{"formula": "antipolar orthorhombic (Pbca) HfO₂ doped with 3.12 cat.% Ti", "case": "stress-free, one quasi-random Hf31TiO64 cell", "xc": "LDA", "remark": "not checked against measurements", "minimum pseudocubic lattice parameter [Å]": 4.939, "intermediate pseudocubic lattice parameter [Å]": 4.994, "largest pseudocubic lattice parameter [Å]": 5.169}
{"formula": "HfO₂ in the tetragonal P42/nmc structure with Y replacing 6.25% of the cations, charge-balanced by vacancies on 1.56% of the O sites", "case": "clamped to the polar phase's (001) plane at -3% biaxial strain, in its own lowest orientation, one quasi-random Hf30Y2O63 cell", "xc": "PBEsol", "remark": "not checked against measurements", "minimum pseudocubic lattice parameter [Å]": 4.882, "intermediate pseudocubic lattice parameter [Å]": 5.084, "largest pseudocubic lattice parameter [Å]": 5.197}
{"formula": "HfO₂ in the tetragonal P42/nmc structure with Al replacing 6.25% of the cations, charge-balanced by vacancies on 1.56% of the O sites", "case": "stress-free, one quasi-random Hf30Al2O63 cell", "xc": "LDA", "remark": "not checked against measurements; the tetragonal cell is distorted, and is tetragonal only on average", "minimum pseudocubic lattice parameter [Å]": 5.007, "intermediate pseudocubic lattice parameter [Å]": 5.008, "largest pseudocubic lattice parameter [Å]": 5.104}
{"formula": "monoclinic (P21/c) ZrO2 with Sr on 6.25% of the cation sites and compensating vacancies on 3.12% of the O sites, with the dopants filling adjacent cation planes in turn, normal to the polar phase's c axis", "case": "stress-free, Zr30Sr2O62 cell", "xc": "PBEsol", "remark": "not checked against measurements", "minimum pseudocubic lattice parameter [Å]": 5.174, "intermediate pseudocubic lattice parameter [Å]": 5.220, "largest pseudocubic lattice parameter [Å]": 5.308}
{"formula": "monoclinic (P21/c) Hf0.5Zr0.5O2 with Gd on 6.25% of the cation sites and compensating vacancies on 1.56% of the O sites", "case": "clamped to the polar phase's (001) plane at -2% biaxial strain, in its own lowest orientation, one quasi-random Hf15Zr15Gd2O63 cell", "xc": "r2SCAN+rVV10", "remark": "not checked against measurements", "minimum pseudocubic lattice parameter [Å]": 4.957, "intermediate pseudocubic lattice parameter [Å]": 5.163, "largest pseudocubic lattice parameter [Å]": 5.391}
{"formula": "aluminum–cerium co-doped tetragonal Hf₀.₅Zr₀.₅O₂ (P42/nmc), on 12.5% and 6.25% of cation sites respectively, with 3.12% of O sites vacant as compensation", "case": "stress-free, one quasi-random Hf13Zr13Al4Ce2O62 cell", "xc": "HSE06", "remark": "not checked against measurements; the tetragonal cell is distorted, and is tetragonal only on average", "minimum pseudocubic lattice parameter [Å]": 5.073, "intermediate pseudocubic lattice parameter [Å]": 5.078, "largest pseudocubic lattice parameter [Å]": 5.215}
{"formula": "HfO₂ in the tetragonal P42/nmc phase with 37.5% cerium substitution on the cation sublattice", "case": "stress-free, one quasi-random Hf20Ce12O64 cell", "xc": "HSE06", "remark": "not checked against measurements; the tetragonal cell is distorted, and is tetragonal only on average", "minimum pseudocubic lattice parameter [Å]": 5.197, "intermediate pseudocubic lattice parameter [Å]": 5.215, "largest pseudocubic lattice parameter [Å]": 5.309}
{"formula": "HfO₂ in the tetragonal P42/nmc phase with 6.25% titanium substitution on the cation sublattice", "case": "clamped to the polar phase's (001) plane at -1% biaxial strain, in its own lowest orientation, one quasi-random Hf30Ti2O64 cell", "xc": "LDA", "remark": "not checked against measurements; the tetragonal cell is distorted, and is tetragonal only on average", "minimum pseudocubic lattice parameter [Å]": 4.908, "intermediate pseudocubic lattice parameter [Å]": 5.068, "largest pseudocubic lattice parameter [Å]": 5.118}